Computed values

## TiZr2O6 (P-3m1, #164)
r2SCAN results
formation enthalpy: -3.46 eV per atom

## Eu2SnTiO6 (P4/mmm, #123)
PBEsol results
formation enthalpy: -2.76 eV per atom